Calculated properties

formula & symmetry & case & theory & d$_{NN}$(Mg–O) [Å] & spring constant for stretching between magnesium and the closest oxygen atom [eV/Å²] & d(Mg–O) for the 2nd closest O atom [Å] & Mg–O stretching force constant for the 2nd nearest O atom [eV/Å²] & interatomic distance r(Mg–O) to the 3rd closest O atom [Å] & spring constant for stretching between magnesium and the 3rd closest oxygen atom [eV/Å²] \\
\hline
alpha-gallium(III) oxide & R$\bar{3}$c, No. 167 & substitutional magnesium on the gallium site, charge +1 & DFT-PBEsol & 1.91 & 8.8 & 1.97 & 7.2 & 1.99 & 5.4 \\